{"compound": "anatase titania", "space_group": "I41/amd", "system": "Pb(Ti) defect", "method": "DFT (r2SCAN)", "shortest Pb–O separation, defect charge 0 [Å]": 2.06, "Pb dopant offset from the lattice site at q = 0 [Å]": 0.00}